Calculated properties

HSE06 hybrid DFT predicts that substitutional Fe on the Hf site in Bi6HfO8(PO4)2 [C2] has a (0/-) thermodynamic transition level above the valence band edge of 0.70 eV, a (0/-) thermodynamic transition level below the conduction band edge of 3.42 eV, a (-/2-) thermodynamic transition level above the valence band edge of 2.99 eV and a (-/2-) thermodynamic transition level below the conduction band edge of 1.12 eV. r2SCAN with HSE06 band edges predicts that a Mg-on-K antisite in K2MgH4 [I4/mmm] has a (+/0) thermodynamic transition level above the valence band edge of 3.31 eV, a (+/0) thermodynamic transition level below the conduction band edge of 1.20 eV, a (0/-) thermodynamic transition level above the valence band edge of 3.62 eV and a (0/-) thermodynamic transition level below the conduction band edge of 0.89 eV. HSE06 hybrid DFT gives interstitial H in Ag8GeS6 [Pna21] a (+/0) thermodynamic transition level above the valence band edge of 1.52 eV and a (+/0) thermodynamic transition level below the conduction band edge of 0.01 eV. r2SCAN with HSE06 band edges predicts that substitutional Pb on the Bi site in CaBi2O4 [C2/m] has a (0/-) thermodynamic transition level above the valence band edge of 1.18 eV and a (0/-) thermodynamic transition level below the conduction band edge of 1.73 eV. PBE0 gives a vacancy of O next to a vacancy of O in Si2N2O [Cmc21] (remark: v_O–v_O(+4) may not be converged) a (4+/2+) thermodynamic transition level above the valence band edge of 0.79 eV. HSE06 hybrid DFT predicts that substitutional Pr on the Li site in lithium carbodiimide [I4/mmm] (remark: 4f levels left out) has a (2+/+) thermodynamic transition level above the valence band edge of 2.61 eV, a (2+/+) thermodynamic transition level below the conduction band edge of 2.28 eV, a (+/0) thermodynamic transition level above the valence band edge of 3.03 eV, a (+/0) thermodynamic transition level below the conduction band edge of 1.86 eV, a (0/-) thermodynamic transition level above the valence band edge of 4.82 eV and a (0/-) thermodynamic transition level below the conduction band edge of 0.07 eV. r2SCAN with HSE06 band edges gives substitutional Ta on the Si site in hafnon (hafnium orthosilicate) (remark: further charges may be stable) a (+/0) thermodynamic transition level above the valence band edge of 5.18 eV, a (+/0) thermodynamic transition level below the conduction band edge of 2.06 eV, a (0/2-) thermodynamic transition level above the valence band edge of 6.25 eV, a (0/2-) thermodynamic transition level below the conduction band edge of 1.00 eV, a (2-/3-) thermodynamic transition level above the valence band edge of 6.75 eV and a (2-/3-) thermodynamic transition level below the conduction band edge of 0.50 eV. DD-RSH-CAM gives substitutional Ca on the Cs site in orthorhombic caesium sulphate (Wyckoff position 4c at (0.33, 0.25, 0.91)) (remark: further charges may be stable) a (+/0) thermodynamic transition level above the valence band edge of 8.29 eV, a (+/0) thermodynamic transition level below the conduction band edge of 1.62 eV, a (0/-) thermodynamic transition level above the valence band edge of 9.06 eV and a (0/-) thermodynamic transition level below the conduction band edge of 0.85 eV. DD-RSH-CAM predicts that substitutional As on the Zr site in baddeleyite (zirconium oxide) has a (+/-) thermodynamic transition level above the valence band edge of 3.02 eV and a (+/-) thermodynamic transition level below the conduction band edge of 3.25 eV. DD-RSH-CAM gives substitutional Mn on the Y site in rhombohedral yttrium oxide fluoride a (2+/+) thermodynamic transition level above the valence band edge of 1.46 eV, a (2+/+) thermodynamic transition level below the conduction band edge of 7.08 eV, a (+/0) thermodynamic transition level above the valence band edge of 1.96 eV, a (+/0) thermodynamic transition level below the conduction band edge of 6.58 eV, a (0/-) thermodynamic transition level above the valence band edge of 2.98 eV and a (0/-) thermodynamic transition level below the conduction band edge of 5.56 eV. r2SCAN+rVV10 with HSE06 band edges gives a Li vacancy in Li2Ba2SbAs [P-6m2] (Wyckoff position 1a (0, 0, 0)) (remark: further charges may be stable) a (0/-) thermodynamic transition level above the valence band edge of 0.04 eV and a (0/-) thermodynamic transition level below the conduction band edge of 1.30 eV. r2SCAN with HSE06 band edges predicts that substitutional Ga on the Ge site in ordered Ge0.3125Si0.6875 [Cm] (Wyckoff position 2a (0.87, 0, 0.06)) has a (0/-) thermodynamic transition level above the valence band edge of 0.02 eV and a (0/-) thermodynamic transition level below the conduction band edge of 1.03 eV. r2SCAN with HSE06 band edges gives interstitial Co in Dy2O3 [Ia-3] (remark: 4f levels left out) a (+/0) thermodynamic transition level above the valence band edge of 4.20 eV, a (+/0) thermodynamic transition level below the conduction band edge of 1.28 eV, a (0/-) thermodynamic transition level above the valence band edge of 4.56 eV and a (0/-) thermodynamic transition level below the conduction band edge of 0.92 eV. DD-RSH-CAM gives interstitial H in chalcopyrite BeSiAs2 [I-42d] a (+/-) thermodynamic transition level above the valence band edge of 0.97 eV and a (+/-) thermodynamic transition level below the conduction band edge of 0.71 eV. HSE06 hybrid DFT gives interstitial Hg in ordered Mg0.5Hg0.5O [R-3m] a (2+/+) thermodynamic transition level above the valence band edge of 2.09 eV, a (2+/+) thermodynamic transition level below the conduction band edge of 1.13 eV, a (+/0) thermodynamic transition level above the valence band edge of 2.45 eV, a (+/0) thermodynamic transition level below the conduction band edge of 0.77 eV, a (0/-) thermodynamic transition level above the valence band edge of 2.79 eV and a (0/-) thermodynamic transition level below the conduction band edge of 0.42 eV. r2SCAN+rVV10 with HSE06 band edges predicts that an I vacancy in scandium triiodide [R-3] has a (+/0) thermodynamic transition level above the valence band edge of 2.29 eV and a (+/0) thermodynamic transition level below the conduction band edge of 0.75 eV.